{"compound": "Al-terminated θ-CuAl2(001) precovered with 2.2 dmap per nm², with AlH(CH3)2 adsorbed", "system": "1.83 nm² cell, dmap: 1-dimethylamino-2-propoxide", "method": "r2SCAN+rVV10//rev-vdW-DF2", "remark": "the same calculation in rev-vdW-DF2 missed its lab check on clean surfaces; the layer rearranges into a higher form than its reference, and a lower one may exist; the clean surface's cell may differ in width; it binds differently on the clean surface", "change in E_ads with respect to the pristine surface (positive = less strongly bound) [eV]": 0.23}